{"compound": "wurtzite AlN with Zn on 8.33% of the cation sites and Si on 8.33% of the cation sites", "system": "(0001) film at 0% biaxial strain, one quasi-random Al40Zn4Si4N48 cell", "method": "r²SCAN+rVV10", "remark": "not checked against measurements", "longitudinal sound speed along c at open circuit [km/s]": 10.68}
{"compound": "CoLaGe3", "space_group": "#107", "system": "r2SCAN structure", "method": "LAK + Boltzmann transport with a constant mean free path", "remark": "the same calculation in r2SCAN missed its lab check", "apparent carrier density from the size of the mean Hall coefficient at 295 K [×10²² cm⁻³]": 9.97, "Hall mobility at 295 K per nm of mean free path [cm²/(V s)]": 0.302}
{"compound": "gaseous IrOCl3", "system": "name: trichlorooxoiridium", "method": "B2GP-PLYP-D3(BJ)//ωB97X-D3(BJ)", "remark": "not checked against measurements", "adiabatic ionization energy [eV]": 10.08, "vertical electron affinity [eV]": 2.68}
{"compound": "amorphous SiO2 with a surface Si-CH3 density of 4.1 nm⁻²", "system": "etch step (*O)2Si(CH3)2 + HF(g) + H2O(g) → (*O)2SiF(CH3) + CH4(g) + H2O(g) (HF replacing CH3, with H2O as the proton's relay), at the Si that starts bonded to O at 1.64, O at 1.65, C at 1.84 and C at 1.85 Å, whose 1.85 Å bond breaks, 1.45 nm² cell", "method": "HSE06-D3(BJ)//r²SCAN+rVV10", "remark": "not checked against measurements; may include the release of crowding strain; one patch of a glass that a learned potential made; one site of one small amorphous model", "reaction energy (from the separated reactants to the separated products) [eV]": -1.50, "reaction energy (from the separated reactants to the adsorbed products, before desorption) [eV]": -1.99}
{"compound": "gaseous pivalic acid (tBuCOOH)", "system": "C atom (bonded to 3 H and C; one of 3 alike), isolated molecule", "method": "HSE06 ΔSCF on r²SCAN+rVV10 geometries", "core-level C 1s binding energy (from the vacuum level, calibrated to one measured line) [eV]": 290.71, "core-level C 1s binding-energy shift (relative to C bonded to 4 H in gaseous CH4) [eV]": -0.13}
{"compound": "the aqueous conversion of [Cd(C2H4NO2)(H2O)4]⁺ (octahedral, singlet, ligand bound by 1 amine N and 1 carboxyl O) to [Cd(C2H4NO2)(H2O)5]⁺ (octahedral, singlet, ligand bound by 1 amine N)", "system": "balanced by liquid water; ligand, in any protonation state: glycinate", "method": "r²SCAN-D4/SMD//B3LYP-D4 with no outer waters", "remark": "not checked against measurements", "standard Gibbs energy change at 25 °C [kJ/mol]": 24.9}
{"compound": "Pt", "space_group": "Fm-3m", "system": "free-standing 2.26 nm thick (111) film, 10 atomic layers, 300 K, current along [1-21]", "method": "PBEsol + non-self-consistent spin-orbit coupling", "remark": "not checked against measurements", "ballistic conductance per width [G₀/nm]": 43.5, "ballistic conductance per cross-sectional area [×10¹⁵ S/m²]": 1.49, "ratio to the bulk's ballistic conductance per area": 0.840, "ratio to the bulk's conductivity (at the same constant relaxation time)": 0.728}
{"compound": "hydrogen-passivated Si(100)-2×1 surface with a single H on every dimer atom", "system": "O atom (in C6H15O3Si; bonded to C and Si; one of 3 alike) of the adsorbed product of the step Si-H* + Si(OEt)4 → Si-Si(OEt)3* + EtOH, coverage 0.85 per nm²", "method": "r²SCAN+rVV10", "remark": "the product may have lower forms", "bond length O-C [Å]": 1.43, "bond length O-Si [Å]": 1.64, "height above the adsorbate-free surface's top heavy atom [Å]": 2.9}
{"compound": "SiN:H (Si-rich, amorphous, H content 13 at.%, model Si52N56H16)", "system": "reaction Si-H + HF → Si-F + H2 of one molecule with one Si-H bond, at one 1.47 Å bond picked for a low transition state, with the attacked Si bonded to 1 H and 3 N, and the leaving H to 1 Si", "method": "r²SCAN+rVV10", "remark": "this method missed its lab check on reaction energies; the glass is a bond-switching model", "free energy of reaction (each gas at 1 bar, with the by-product removed to the gas, 25 °C) [eV]": -1.48, "free energy of reaction (each gas at 1 bar, with the by-product removed to the gas, 400 °C) [eV]": -1.40, "free energy of reaction (each gas at 1 bar, with the by-product removed to the gas, 900 °C) [eV]": -1.31}
{"compound": "hydrolysis of the Si-Si bond in Si(SiH3)F2-SiH3 (a cluster model of silicon) in aqueous solution", "system": "3 further explicit waters, in pure water, associative path", "method": "LC-ωPBE-D3(BJ)/SMD//B3LYP-D4", "remark": "this method missed its lab check; the change with temperature is unreliable", "log10 of the Eyring rate per bond in s⁻¹ (80 °C, in pure water)": -1.9, "log10 of the Eyring rate per bond in s⁻¹ (160 °C, in pure water)": -0.7}
{"compound": "fluorinated (0001)-oriented alpha-phase Al2O3, fluorine areal density 10.2×10¹⁴ cm⁻²", "system": "ligand transfer F* + Hhfac → hfac* + HF, which hands hfac to a top Al atom (originally bonded to 2 O and 2 F), 1.37 nm² cell", "method": "transition-state theory on rev-vdW-DF2//r²SCAN+rVV10", "remark": "r2SCAN+rVV10 missed its lab check on barriers; the starting site has a lower form", "log10 of the rate of crossing the barrier in s⁻¹ (from the gas at 1 Torr, per free site, 150 °C)": 2.2, "log10 of the rate of crossing the barrier in s⁻¹ (from the gas at 1 Torr, per free site, 250 °C)": 1.5, "log10 of the rate of crossing the barrier in s⁻¹ (from the gas at 1 Torr, per free site, 350 °C)": 1.0, "log10 of the rate constant of crossing the barrier in s⁻¹ (from the adsorbed state, 150 °C)": 5.1, "log10 of the rate constant of crossing the barrier in s⁻¹ (from the adsorbed state, 250 °C)": 6.5, "log10 of the rate constant of crossing the barrier in s⁻¹ (from the adsorbed state, 350 °C)": 7.5}
{"compound": "amorphous In-Ga-Zn oxide (In:Ga:Zn = 1:3:6)", "system": "Zn atom (neighbours O at 1.94, 1.97 and 2.04 Å; H at 1.69 Å; nearest metal Zn at 2.92 Å; 1.69 Å from the defect) at interstitial H (charge -1; as H on metal; nearest metals Zn at 1.7 Å, Zn at 1.7 Å, Ga at 2.6 Å, Zn at 2.7 Å and Ga at 3.0 Å)", "method": "r²SCAN ΔSCF", "remark": "not checked against measurements; a learned potential made the glass; usually not the lowest form at this charge; without the cell's charged background, about 0.2 eV higher per unit of positive charge", "core-level Zn 2p binding-energy shift (relative to its element's mean in the defect-free film) [eV]": -0.06}
{"compound": "the third transition state in the aqueous cleavage of the Ge-O bond of Ge(OH)3-OSi(OH)3 (a cluster model of SiGe's oxide) by HF", "system": "3 further explicit waters, etchant at 1 mol/L, associative path; at this point: Ge-O breaks", "method": "B3LYP-D4/C-PCM", "Ge-O distance (bond to the leaving group) [Å]": 2.384, "magnitude of the imaginary frequency [cm-1]": 68}
{"compound": "C-type yttrium sesquioxide", "system": "calcium on the yttrium site (Ca_Y), on the 8a site with 6 O neighbours at a mean 2.28 Å", "method": "HSE06 hybrid DFT", "remark": "a charge may not be stable; a lower state may be missing; the carriers may be the host's own; the host's gap may be too narrow; not checked against measurements", "transition level above valence band (+2/+1) [eV]": 0.19, "transition level below conduction band (+2/+1) [eV]": 5.46}
{"compound": "wurtzite AlN with Zn on 8.33% of the cation sites and O on 8.33% of the anion sites", "system": "stress-free, one quasi-random Al44Zn4N44O4 cell", "method": "r²SCAN+rVV10", "mean Bader charge of Al [e]": 2.50, "mean Bader charge of Zn [e]": 1.12, "mean Bader charge of N [e]": -2.45, "mean Bader charge of O [e]": -1.70}
{"compound": "junction of two Cu3Au-type Al3Sc(111) electrodes separated by a layer of B with an areal density of 8.1 atoms nm⁻²", "system": "listed from the bottom up, close-packed rows parallel, the two leads aligned", "method": "r2SCAN meta-GGA", "remark": "an idealized interface; a lower structure may exist", "mean Bader charge of the interlayer's B atoms [e]": -1.92, "shortest B-Al distance [Å]": 2.03, "shortest B-Sc distance [Å]": 2.55}
{"compound": "the gas-phase dissociative ionization e⁻ + BCl2(SMe) → BCl(SMe) + Cl⁺ + 2 e⁻", "method": "r²SCAN-D4//ωB97X-D3(BJ)", "remark": "not checked against measurements", "thermochemical threshold energy at 0 K [eV]": 17.93}
{"compound": "non-crystalline Ga2O3", "system": "Ga atom (bonded to 5 O at 1.84 to 2.24 Å), defect-free, quenched sample 2", "method": "r2SCAN meta-GGA", "remark": "such values missed their lab check; a learned potential made the glass", "quadrupole coupling C_Q of ⁷¹Ga [MHz]": 24.8, "field-gradient asymmetry η": 0.17}
{"compound": "a 6-atom W cluster on bare WC(0001), ending in W", "system": "unreacted with the surface", "method": "RPBE", "remark": "the same calculation in r2SCAN+rVV10 missed its lab check; a larger cell may hold a lower, longer shape", "energy of the heaped or upright form less the flat-lying form [eV]": 0.95}
{"compound": "LaF3 (0001)", "system": "ligand transfer F* + In(CH3)3 → CH3* + InF(CH3)2, which hands CH3 to a top La atom (originally bonded to 9 F), 1.33 nm² cell", "method": "HSE06-D3(BJ)//r²SCAN+rVV10", "remark": "r2SCAN+rVV10 missed its lab check on barriers; a higher saddle may lie on the way; no saddle was found", "overall barrier (largest rise from any state to a later one, desorption included) [eV]": 2.79}
{"compound": "gas-phase ion-pair formation e⁻ + SiHMeCl2 → SiMeCl2⁺ + H⁻ + e⁻", "method": "B2GP-PLYP-D3(BJ)//ωB97X-D3(BJ)", "remark": "not checked against measurements", "thermochemical threshold energy at 0 K [eV]": 10.55}
{"compound": "amorphous In-Zn oxide (In:Zn = 2:1)", "system": "O atom (bonded to 2 In and 2 Zn at 1.97 to 2.27 Å), defect-free, quenched sample 1", "method": "r2SCAN meta-GGA", "remark": "such values missed their lab check; a learned potential made the glass", "quadrupole coupling C_Q of ¹⁷O [MHz]": 2.26, "field-gradient asymmetry η": 0.75}
{"compound": "protolytic ligand substitution of NbF5(g) with (CH3)2NNH2(g) that produces Nb(CH3N(CH3)NH)F4(g) and releases HF(g)", "method": "CCSD(T)//ωB97X-D3(BJ)", "remark": "the same calculation in ωB97M-V missed its lab check on activation energies; the saddle lies below the separated products; its basis overbinds saddles with such heavy atoms, so the barrier is probably too low", "activation enthalpy at 298 K (from separated reactants, singlet path) [kJ/mol]": -12.5}
{"compound": "surface reaction SiIN(C(CH3)(NCH3))(CH3)(ads) → SiN(C(CH3)(NCH3))(CH3)(ads) + I(ads) on CoSi2(111) with Si termination", "method": "r²SCAN+rVV10//rev-vdW-DF2", "remark": "not checked against measurements", "reaction energy (each species adsorbed separately) [eV]": -0.62}
{"compound": "IGZO", "space_group": "#160", "system": "iron on the gallium site (Fe_Ga), ordered model, charge +1, 4 unpaired electrons, no free-carrier scattering, 1e20 defects/cm³", "method": "PBEsol (partly with r²SCAN force constants) + T-matrix and Boltzmann transport", "remark": "the same calculation in r2SCAN missed its lab check on dopants that give free carriers; the defect's scattering is probably a little low; leaves out scattering by the defect's spin or reorientation; the change in the bonds probably reaches beyond the atoms calculated; the real, disordered material conducts heat much less well", "mean phonon-defect scattering rate from the force-constant change alone (0.5 THz) [ns⁻¹]": 0.0048, "mean phonon-defect scattering rate from the force-constant change alone (1 THz) [ns⁻¹]": 0.061, "mean phonon-defect scattering rate from the force-constant change alone (1.5 THz) [ns⁻¹]": 0.27, "mean phonon-defect scattering rate from the force-constant change alone (2 THz) [ns⁻¹]": 0.88, "mean phonon-defect scattering rate from the force-constant change alone (3 THz) [ns⁻¹]": 12, "mean phonon-defect scattering rate from the force-constant change alone (4 THz) [ns⁻¹]": 17}
{"compound": "amorphous phase of In-Ga-Zn-O with 4:1:1 cation stoichiometry", "system": "In atom (bonded to 5 O at 2.08 to 2.25 Å), defect-free, quenched sample 1", "method": "r²SCAN with semicore states", "remark": "such values missed their lab check, which had only other elements; a learned potential made the glass; the sign means little, as η is near 1", "quadrupole coupling C_Q of ¹¹⁵In [MHz]": 99}
{"compound": "amorphous phase of In-Ga-Zn-O with 1:1:2 cation stoichiometry", "system": "Ga atom (bonded to 4 O; 3.72 Å from the defect) at an O vacancy (charge 0; the missing O was bonded to 1 In, 1 Ga and 2 Zn; nearest metals Zn at 1.6 Å, Zn at 1.7 Å, In at 2.1 Å, Ga at 2.9 Å and Ga at 3.7 Å)", "method": "r2SCAN meta-GGA", "remark": "not checked against measurements; a learned potential made the glass; includes a lasting rearrangement of the glass; with the core hole its sign may differ", "initial-state Ga 1s binding-energy shift (relative to its element's mean in the defect-free film) [eV]": -0.04, "initial-state Ga 1s binding-energy shift (relative to the same atom without the defect) [eV]": 0.06}
{"compound": "gaseous SrBr⁻", "system": "singlet, anion of: strontium monobromide", "method": "ωB97X-D3(BJ)", "zero-point energy [eV]": 0.012, "harmonic wavenumber [cm-1]": 197}
{"compound": "hydrolysis of the Ge–Ge bond in the SiGe cluster model GeH(GeH3)(SiH3)-GeH3 in aqueous solution", "system": "3 further explicit waters, in pure water, direct path with no adduct", "method": "B3LYP-D4/C-PCM", "remark": "this method missed its lab check; a lower path may exist; ωB97M-V's barriers for Ge and SiGe are far above those from measured etch rates", "Gibbs energy rise at 25 °C (between the two points that set ωB97M-V's barrier) [kJ/mol]": 183.1}
{"compound": "Ti(N(CH3)2)2Cp adsorbed on Si-terminated TiSi(210) (axes b < c < a)", "method": "rev-vdW-DF2", "shortest bond from adsorbate Ti to surface Si [Å]": 2.66, "shortest bond from adsorbate Ti to surface Ti [Å]": 3.22, "shortest bond from adsorbate N to surface Ti [Å]": 2.13, "longest Ti-N bond length within the adsorbate [Å]": 2.25, "longest C-N bond length within the adsorbate [Å]": 1.49, "longest Ti-C bond length within the adsorbate [Å]": 2.42}
{"compound": "the gas-phase reaction Al(N(CH3)2)2(dmap) → Al(CH3N(CH2)CH2CH(CH3)O)(N(CH3)2) + HN(CH3)2", "system": "dmap: 1-dimethylamino-2-propoxide", "method": "optB88-vdW//PBE0-D3(BJ)", "remark": "the same calculation in ωB97M-V missed its lab check on main-group barriers; the saddle lies below the separated products", "activation enthalpy at 298 K (one step) [kJ/mol]": 158.3}
{"compound": "reaction HCl* + O* → OH* + Cl* on Ni/Si-terminated NiSi(010) (axes b < a < c)", "method": "optB88-vdW//rev-vdW-DF2", "remark": "not checked against measurements", "reaction energy (each species adsorbed separately) [eV]": -1.02}